Compound, Symmetry, Case, Theory, Remark, Result
hydroxyl-covered (0001) face of alpha-Al2O3 with 15.3 bridged OH groups/nm², -, "band of the O-H stretch of hydrogen-bonded OH bonded to two Al (the higher in wavenumber of 2 such; one mode per cell) at the reacting site after the step O-H* + Hf(OMe)4 → O-Hf(OMe)3* + MeOH, A_cell = 1.4 nm²", GGA-PBEsol, such values missed their lab check in r2SCAN+rVV10; the product may have lower forms, harmonic wavenumber 3203 cm-1
alpha-quartz SiO2, P3221, "vacancy of O next to interstitial H, charge +1, C1 symmetry, local vibrational mode: the 2nd highest of 2 found about its light atoms, a bend or wag of H across its bond to Si, in a phonon gap", r²SCAN, "its lab check passed, but had no case like this; further local modes may be missing; may lie within the host's longitudinal optical band", harmonic wavenumber 895 cm-1; harmonic wavenumber (³⁰Si in place of ²⁸Si at a Si 1.47 Å from the defect's H) 888 cm-1
otherwise H-covered Si(001)-2×1, -, "band of the symmetric Si-Cl stretch of Cl bonded to Si (mixed with the symmetric Ge-Si stretch of Si bonded to two Cl and two Ge; one mode per cell) at the reacting site after the step SiCl2(g) → SiCl2* (at the two atoms of one dimer (bare Ge and bare Ge)), 2.4 nm² cell", rev-vdW-DF2, the product may have lower forms, harmonic wavenumber 531 cm-1
β-trisilicon tetranitride, -, "O on the N site neighboring C on the Si site, charge 0, Cs symmetry, local vibrational mode: the only one, mainly a stretch of N-C", HSE06 at r2SCAN's lattice, may lie within the host's longitudinal optical band, harmonic wavenumber 1193 cm-1